| Crystal | Case | Method | Remark | (0/2-) charge transition level below the CBM [eV] | (0/2-) charge transition level above the VBM [eV] |
|---|---|---|---|---|---|
| interstitial O in amorphous InGaZnO4 (cooled at 270 K/ps) | at a site where it rests at charge 0 as a peroxide ion, with O bonded to Ga at 1.95 Å, Zn at 2.02 Å, and O bonded to Zn at 1.95 Å, In at 2.15 Å | DD-PBE0 | a learned potential made the glass; not checked against measurements, and a related check on crystals missed; one site in one model | 1.40 | 2.10 |